Calculated properties

| Crystal | Space group | System | Method | Remark | Result |
|---|---|---|---|---|---|
| adsorbate-free Mo(110) | - | band of the W-F stretch of F bonded to Mo and W (2 modes per cell) at the reacting site after the step WF6 → WF5* + F*, 1.1 nm² surface cell | rev-vdW-DF2 | such values missed their lab check in r2SCAN+rVV10; the product may have lower forms | intensity-weighted ⟨ν̃_harm⟩ 486 cm-1 |
| Si3Ge (P-4m2) with Tl on 3.12% of the Ge sites (3.8×10²⁰ cm⁻³) | - | ordered alloy, periodic array of neutral dopants, at the undoped r2SCAN lattice, no spin-orbit coupling | r²SCAN | not checked against measurements | doping-induced valence band edge shift (aligned at the host cores) 0.159 eV; spectral weight retained by the valence band edge 78 %; projection of the VBM state onto Tl 7.8 %; ΔE_CBM (doped minus undoped, host cores aligned) 0.016 eV; unfolded spectral weight of the conduction band minimum 99 %; CBM weight on Tl 1.2 % |
| chlorinated monoclinic HfO2(-111), with 2.3 terminal Cl and 6.9 bridging Cl per nm² | - | recoil ejection of HfCl from the surface, kick along the outward normal to the group HfCl as a whole with ligands that it shared with its neighbours, which has 4 Hf-O, 2 Hf-Cl and 2 Cl-Hf bonds to the surface and whose Hf lies 2.16 Å below the highest atom, 1.31 nm² cell at 0 K, one trajectory after a recoil of 22.87 eV, the departing fragment being the kicked atoms with any ligands that hung on them, less any that have broken away | r2SCAN molecular dynamics | may be off, as the trajectory didn't conserve energy well | maximum restoring force on the departing fragment 8.97 eV/Å; height gained by the departing fragment at the maximum pull-back force 3.03 angstrom |
| wurtzite AlN with 12.5% Sr and 12.5% Hf on the cation sublattice | - | unstressed single-domain crystal, disorder represented by a single Al36Sr6Hf6N48 quasirandom cell | r²SCAN | not checked against measurements | piezoelectric coefficient e33 1.27 C/m2; piezoelectric coefficient e31 -0.56 C/m2; piezoelectric coefficient e15 -0.32 C/m2; piezoelectric modulus e31,f of a laterally clamped film -1.07 C/m2 |
| tetragonal TiSrO3 | I4/mcm, tetragonal | Ni-on-Ti substitution (NiTi), charge -2, spin 1, about C4h symmetry, nucleus: Ti with 6 O at 1.82 to 2.05 Å, 3.85 Å from the atom with the most spin, mean of 6 alike | PBEsol on HSE06 geometries | not checked against measurements; some of the distortion may be the host's own | ⁴⁷Ti QCC -14.2 MHz |
| Mn adatom on monolayer WSe2, biaxial tensile strain ε = 3%, single-adatom limit | - | - | r2SCAN+rVV10 | this method missed its lab check on metal adatoms; may depend on the cell and k-mesh | Eb of the adatom relative to the free atom (negative = bound) -0.761 eV |
| interstitial Ni atom in porous organosilicate glass (SiCOH) with two methyls per three Si atoms | - | charge: +1, configurational average over supercells | r²SCAN | the glass is a bond-switching model | Bader charge of Ni at the start of migration 0.75 e; total spin magnetic moment at the initial NEB endpoint 1 Bohr magnetons; d_min(Ni–X), X = any atom, migration initial state 2.03 angstrom; distortion energy of the amorphous matrix in the initial state of migration 0.73 eV |
| a shorted capacitor of polar (Pca21) HfO2 (001) between Pt(110) electrodes | - | 8 cation planes thick, fcc Pt strained to fit the film, abrupt single-domain model, polarization counted from cubic fluorite, polarized from bottom to top, with one O moved from the film's outermost layer into the electrode at the bottom interface, one per 79 Å², neutral cell | r2SCAN+rVV10 | not checked against measurements; the electrode is strained by up to 6.2%; an electrode reconstructed; the defect may be spread over several sites | net electrons gained by the bottom electrode's host atoms from the defect (QTAIM) 0.09; defect-to-top-electrode electron transfer (Bader, electrode atoms only) -0.08; Bader charge, displaced O atom -0.80 e; depth of the relocated O measured from the electrode's first metal plane into the electrode 1.30 angstrom |
| plasma-free ALD of Rh metal on Rh(111) with RhH(CO)4 and cyclohexa-1,3-diene | - | doses: 10 Pa for 2 s then 100 Pa for 10 s, with 5 s purges, chd: 1,3-cyclohexadiene | a mean-field microkinetic model on optB88-vdW//rev-vdW-DF2 (worse than guessing on published processes) | this model missed its lab check; the model has no sink for the precursor's carbon, so any that stays limits growth; unlimited, CVD-like growth from an endless supply of gas, with solid C favoured; not yet steady | net GPC (Rh, 200 °C) 9300 atoms/nm² |
| SiH2I2 adsorbed on Si-terminated CoSi2(111) precovered with 2.7 Me-amd per nm² | - | 1.49 nm² cell, Me-amd: N,N'-dimethylacetamidinate | rev-vdW-DF2 | the layer has a lower arrangement that the search missed | net Bader charge of the adsorbate -0.19 e; change in work function due to adsorption 0.64 eV; ω_max of the adsorbate (harmonic) 2126 cm-1 |
| vacancy on the Ga site near the interface of SiO2 on both polar surfaces of Al0.25Ga0.75N | - | depth 5.8 Å into Al0.25Ga0.75N from interface 1 (metal-face Al0.25Ga0.75N(0001)/SiO2 interface), bonded to 4 N | HSE06 | one site in one model; not converged with the cell's size; an unsure charge correction; this method missed its lab check; includes rebonding | optical (vertical) defect level for charge -1 → -2, referenced to the valence band edge of Al0.25Ga0.75N 2.41 eV; Franck-Condon relaxation energy in charge state -2 after the vertical transition from -1 0.71 eV; optical (vertical) defect level for charge -2 → -1, referenced to the valence band edge of Al0.25Ga0.75N 1.09 eV; Franck-Condon relaxation energy in charge state -1 after the vertical transition from -2 0.60 eV; ΔQ (-1/-2) 4.1 amu^½ Å |
| interfacial P at coincident Cu(111)/Ti(0001) | - | solute coverage 1 atom per 0.66 nm², 4:3 coincidence cell, 30° rotation, Ti strained -0.6% and -0.6% | PBEsol | the same calculation in r2SCAN missed its lab check; an idealized interface, with no sites tried inside the Ti; the conductor would break within itself first | free-surface minus interface segregation energy per solute atom (Rice-Wang, negative = embrittling), with the solute on the Cu fracture surface -0.22 eV |
| pristine RuAl(110) | - | ordered monolayer of the carboxylic acid C12H24O3 (R-COOH → RCOO* + ½ H2, R = 11-hydroxyundecyl), 3.99 molecules/nm², 1 per cell | optB88-vdW on rev-vdW-DF2 geometries | not checked against measurements; r2SCAN+rVV10's magnetism here may be an artefact | average reaction energy per adsorbate (uncoated surface and gas as reference, negative = favourable) -2.68 eV |
| AlI* → Al* + I* step on Al/Co-terminated CoAl(110) carrying a preadsorbed oxygen density of 6.6 per nm² | - | supercell area of 0.91 nm² | r2SCAN+rVV10//rev-vdW-DF2 | the same calculation in rev-vdW-DF2 missed its lab check on clean surfaces' barriers; the energy of spin polarization is rev-vdW-DF2's; the slab's lower magnetic state isn't used; the clean surface's value is doubtful | difference in gas-referenced transition-state energy between the covered and clean surfaces (covered − clean) -0.32 eV |
| interstitial O near the interface of amorphous HfO2 on amorphous InGaZnO4 | - | 0.0 Å into the amorphous HfO2 from interface 1, bonded to 2 O at charge +2, bonded to 1 Ga + 1 Hf + 1 Zn at charge -2 | HISS | one site in one model; includes a wider rearrangement of the stack; the defect moves or rebonds away from this site; the same calculation in HSE06 missed its lab check | +1/0 trap level above the valence band edge of amorphous InGaZnO4 1.47 eV |
| amorphous 1:1:2 indium-gallium-zinc oxide | - | O atom (bonded to 1 In, 1 Ga and 2 Zn at 1.89 to 2.23 Å), defect-free quenched configuration #8 | LAK on r2SCAN geometries | such values missed their lab check; a learned potential made the glass | ¹⁷O quadrupole coupling constant (C_Q) -1.67 MHz |
| graphene (free-standing) with a six-atom, single-ring vacancy, plus one Xe atom | - | - | RPBE-D3(0) on r2SCAN+rVV10 geometries | r2SCAN+rVV10 missed its lab check on the few such cases measured; partly strain, at r2SCAN+rVV10's lattice constant | potential energy at the permeation saddle point relative to infinite gas–sheet separation 0.48 eV; permeation barrier from the physisorbed state 0.64 eV |
| Mo/Si-terminated tetragonal MoSi2(110) with one Si atom 4.5 Å below the surface replaced by Hf | - | - | rev-vdW-DF2 | - | Δz of Hf from the topmost clean-surface atoms (positive outward) -4.47 angstrom; Hf displacement from the ideal lattice site 0.10 angstrom; shortest Hf–Mo distance 2.68 angstrom; shortest Hf–Si distance 2.68 angstrom; partial charge on Hf from Bader analysis 1.23 e; Δr_max (host atoms) 0.16 angstrom |
| half-cell reaction [TiF6]²⁻(aq) + e⁻ ⇌ [TiF6]³⁻(aq) | - | - | r2SCAN-D4/SMD//B3LYP-D4 with 12 explicit outer waters | the method's mean absolute error on like measurements is 0.30 V | standard electrode potential relative to the standard hydrogen electrode (SHE) -1.26 V |
| hexagonal La2O3 | P-3m1 | Fe on La's site, charge 0, spin 5/2, about C3v symmetry, nucleus: O with 1 Fe at 1.90 Å and 3 La at 2.51 to 2.59 Å, 1.9 Å from the atom with the most spin, mean of 3 alike | PBEsol on HSE06 geometries | - | ¹⁷O isotropic hyperfine coupling constant -7.30 MHz; axial component of the ¹⁷O hyperfine tensor, (A∥ − A_iso)/2 -0.98 MHz; ¹⁷O quadrupolar coupling constant CQ -1.62 MHz; Voronoi spin population of the atom 0.238 electrons |
| single Cr adatom on clean TaC(100) | - | - | transition-state theory on RPBE with r2SCAN+rVV10's prefactor | the same calculation in r2SCAN+rVV10 missed its lab check on barriers | hop frequency per pathway in the easiest direction at 25 °C 2.3e+06 s⁻¹; hop frequency per pathway in the easiest direction at 100 °C 3.2e+07 s⁻¹; hop frequency per pathway in the easiest direction at 250 °C 6.7e+08 s⁻¹; hop frequency per pathway in the easiest direction at 400 °C 3.6e+09 s⁻¹ |
| zirconium nitride (ZrN) | Fm-3m, cubic | cleavage along the (111) plane, interlayer spacing 1.32 Å at the cut, N termination on one face and Zr on the other | r²SCAN | r2SCAN probably overstates the clean faces' magnetism | rigid decohesion energy at an opening of 0.15 Å 0.181 J/m²; rigid decohesion energy at an opening of 0.3 Å 0.650 J/m²; rigid decohesion energy at an opening of 0.45 Å 1.307 J/m²; rigid decohesion energy at an opening of 0.6 Å 2.071 J/m²; rigid decohesion energy at an opening of 0.75 Å 2.881 J/m²; rigid decohesion energy at an opening of 0.8 Å 3.154 J/m² |
| Cu3Au intermetallic | Pm-3m, cubic | AuCu₃-type (L1₂) | r²SCAN | - | Bader net atomic charge on Cu with 4 Au and 8 Cu nearest neighbours 0.19 e; net Bader charge of Au on the site with 12 Cu nearest neighbors -0.57 e |
| one Ti adatom on bare c-TaN(100) (distorted) | - | adsorbed without reacting with the surface | r2SCAN+rVV10 | this method missed its lab check; the intact adatom is only metastable; the slab's magnetism may be an artefact; a soft, vacancy-free slab, unlike the real crystal | atomic binding energy to the surface, referenced to the atom in vacuum (positive if bound) 3.56 eV |